MS-B86bl predicts that Ti3NbGe5Si3 in P2, No. 3 has a density of states within about 0.4 eV of the Fermi level of 0.308 states/eV per atom. HSE06 hybrid DFT gives VSnO4 in Cmmm a calculated band gap of 2.74 eV.